DFT results

YbMn₂Sb₂ [P3̄m1, #164] by rVV10 (remark: not the ground state; doubtful: it relaxed to a cell whose proportions differ from the given one's by over 8%; 4f moments left out) → net moment 1.3 μB per atom